compound & case & functional & remark & result \\
\hline
N vacancy with added F near the interface of Al2O3 on GaN(0001) & 1.5 Å into the GaN from interface 1, the Ga face, (0001), of GaN against Al2O3 & TASK & one site in one model; the same calculation in HSE06 missed its lab check & energy of the +2/0 transition level relative to the valence-band edge of GaN 1.89 eV \\
N dangling bond (backed by three Ga) near the interface of SiO2 on the polar faces of GaN & 1.1 Å into the GaN from interface 2, the N face, (000-1), of GaN against SiO2 & TASK & one site in one model; one charge is only metastable; the same calculation in HSE06 failed its lab check on Si and SiC & energy of the +1/0 transition level relative to the valence-band edge of GaN -0.84 eV \\
N dangling bond (backed by three Ga) near the interface of Si3N4 on the polar faces of GaN & 1.0 Å into the GaN from interface 2, the N face, (000-1), of GaN against Si3N4 & DFT-r2SCAN & one site in one model; a metastable level in HSE06; the defect moves or rebonds away from this site; a nearby site is lower; a lower state of another sort isn't counted; the same calculation in HSE06 failed its lab check on Si and SiC & energy of the 0/-1 transition level relative to the valence-band edge of GaN 0.40 eV \\